Simulation summary

Ba16CrV7F48 in #2
functional: r2SCAN+U
ΔE_f: -3.75 eV atom⁻¹

Pd2Te7 in #148
functional: r2SCAN+rVV10
ΔE_f: -0.20 eV atom⁻¹

NbHg2 in I4/mmm
functional: optB86b-vdW
ΔE_f: 0.20 eV atom⁻¹

IrAl3 in P63/mmc
functional: DFT-r2SCAN
ΔE_f: -0.75 eV atom⁻¹

Hf2SiC in P63/mmc
functional: DFT-r2SCAN
ΔE_f: -0.85 eV atom⁻¹

Au in #194
functional: r2SCAN+rVV10
ΔE_f: 0.10 eV atom⁻¹

Zr5Si2C2N6 in #166
functional: DFT-r2SCAN
ΔE_f: -1.41 eV atom⁻¹

CsAlTa8SiTe8 in P4
functional: r2SCAN+rVV10
ΔE_f: -0.60 eV atom⁻¹

Cu2Zn5BeAl2Se4S6 in C2
functional: DFT-HSE06
ΔE_f: -0.93 eV atom⁻¹

InSb4Te7 in #164
functional: r2SCAN+rVV10
ΔE_f: -0.17 eV atom⁻¹

GeP2S6 in #146
functional: r2SCAN+rVV10
ΔE_f: -0.26 eV atom⁻¹

MgZn4Se5 in #44
functional: DFT-r2SCAN
ΔE_f: -0.94 eV atom⁻¹